First-principles data

Formula & Symmetry & Method & Electrical resistivity of a square nanowire 8 nm wide at room temperature (r2SCAN) [μΩ·cm] \\
\hline
ordered Ba0.5Sr0.5Sc3TiOs3Sb & P4mm, #99 & r²SCAN & 44.9 \\